1. Zr2GaBi (space group Amm2): PET-OMAD-S (machine-learned potential) G_VRH 36.11 GPa, Young's modulus E in the Hill approximation 96.66 GPa, Hill-averaged Poisson ratio 0.338, vL (polycrystal) 4.077 km/s, polycrystalline shear wave velocity 2.015 km/s, Debye characteristic temperature from elastic data 242.1 K
2. ordered PbSe0.25S0.75 (space group Pm-3m, no. 221): DFT-PBE G_VRH 28.66 GPa, Young's modulus E in the Hill approximation 72.33 GPa, mixing energy relative to PbS and PbSe in the Fm-3m structure 10.03 meV/atom, Hill-averaged Poisson ratio 0.262, vL (polycrystal) 3.451 km/s, polycrystalline shear wave velocity 1.960 km/s
3. AlInNSb (space group R3m, no. 160): PET-OMAD-S (machine-learned potential) G_VRH 23.62 GPa, Young's modulus E in the Hill approximation 63.74 GPa, elastic stiffness constant C11 100.3 GPa, elastic stiffness constant C12 59.85 GPa, elastic stiffness constant C13 43.16 GPa, elastic stiffness constant C33 144.3 GPa
4. SnSiGeN4 (space group Pm): PET-MAD-S 1.6 (machine-learned potential) G_VRH 67.39 GPa, Young's modulus E in the Hill approximation 175.6 GPa, maximum phonon frequency at Γ (simulation cell) 1008 cm⁻¹, mixing energy relative to SnGe2N4 and SnSi2N4 in the Pm structure -19.51 meV/atom, Hill-averaged Poisson ratio 0.303, empirical Vickers hardness estimate 10.18 GPa
5. ScLuGe2O7 (space group C2, no. 5): MACE-MPA-0 (machine-learned potential) G_VRH 51.26 GPa, Young's modulus E in the Hill approximation 137.1 GPa, maximum phonon frequency at Γ (simulation cell) 876.4 cm⁻¹
6. TaSiC2 (space group R3m, no. 160): PET-OMat-S (machine-learned potential) G_VRH 88.46 GPa, Young's modulus E in the Hill approximation 230.2 GPa, elastic stiffness constant C11 353.6 GPa, elastic stiffness constant C12 111.8 GPa, elastic stiffness constant C13 101.2 GPa, elastic stiffness constant C33 400.9 GPa
7. B8As4Bi3Sb (space group I-4m2, no. 119): PET-OMat-S (machine-learned potential) G_VRH 80.57 GPa, Young's modulus E in the Hill approximation 190.9 GPa, maximum phonon frequency at Γ (simulation cell) 665.3 cm⁻¹, mixing energy relative to B2AsSb and B2AsBi in the P-4m2 structure 2.382 meV/atom, Hill-averaged Poisson ratio 0.185, vL (polycrystal) 5.484 km/s
8. BiSb3Se2Te4 (space group Cm): MACE-MPA-0 (machine-learned potential) G_VRH 10.01 GPa, Young's modulus E in the Hill approximation 25.31 GPa, Hill-averaged Poisson ratio 0.264, vL (polycrystal) 2.251 km/s, polycrystalline shear wave velocity 1.274 km/s, Debye characteristic temperature from elastic data 130.9 K
9. ordered Bi2S0.5Se0.5Te2 (space group C2/m, no. 12): PET-OMAD-S+D3(BJ) (machine-learned potential) G_VRH 23.02 GPa, Young's modulus E in the Hill approximation 58.87 GPa, Hill-averaged Poisson ratio 0.279
10. gallium lutetium aluminum oxide Ga2LuAlO6 (space group R3, no. 146): MACE-MPA-0 (machine-learned potential) G_VRH 77.62 GPa, Young's modulus E in the Hill approximation 204.2 GPa, maximum phonon frequency at Γ (simulation cell) 647.7 cm⁻¹, mixing energy relative to GaAlO3 and GaLuO3 in the R3c structure 30.83 meV/atom, Hill-averaged Poisson ratio 0.315, vL (polycrystal) 6.456 km/s
11. ordered Mg2Sn0.25Si0.5Ge0.25 (space group I4/mmm, no. 139): MACE-MPA-0 (machine-learned potential) G_VRH 29.64 GPa, Young's modulus E in the Hill approximation 74.47 GPa, maximum phonon frequency at Γ (simulation cell) 264.1 cm⁻¹, mixing energy relative to Mg4SiGe and Mg4SnSi in the P4/mmm structure 3.761 meV/atom, Hill-averaged Poisson ratio 0.256, vL (polycrystal) 5.780 km/s
12. hafnium molybdenum nitride HfMoN2 (space group P-6m2, no. 187): PET-OMAD-S (machine-learned potential) G_VRH 170.9 GPa, Young's modulus E in the Hill approximation 428.2 GPa, elastic stiffness constant C11 515.5 GPa, elastic stiffness constant C12 149.9 GPa, elastic stiffness constant C13 170.8 GPa, elastic stiffness constant C33 592.3 GPa